{"compound": "TcMnHg₂F₁₂", "space_group": "C2/m", "method": "LDA", "remark": "doubtful: it includes the strain energy of another functional's geometry", "formation energy referenced to the C2/m phases of HgTcF₆ and HgMnF₆ [meV atom⁻¹]": 4.049}